Simulation summary

Calculations on Ru(CH3CH) adsorbed on the Ru(10-11) surface with optB88-vdW//rev-vdW-DF2 (remark: the same calculation in rev-vdW-DF2 missed its lab check) yield a reaction energy of formation from solid ruthenium, gaseous CH4 and gaseous H2 of 1.82 eV.
Calculations on Cl_O in amorphous In-Ga-Zn-O (In:Ga:Zn = 1:1:2) (averaged over sites, Fermi level at EC, chemical potentials from ½Cl2 and ½O2) with HSE06 (relaxed in HSE06) (remark: a learned potential made the glass; not checked against measurements) yield a defect formation energy E^f[X^q] for q = +1 of 1.70 eV.